MS2 predicts that C15 Mg₂La has a density of states within about 0.2 eV of the Fermi level of 0.884 states/eV per atom.
DFT-PBEsol gives Bi₂Pd (I4/mmm, no. 139) (+2.4% biaxial strain in the (001) plane, other dimensions held) a density of states within about 0.2 eV of the Fermi level of 0.409 states/eV per atom and a mean Fermi velocity of 8.497 10⁵ m/s.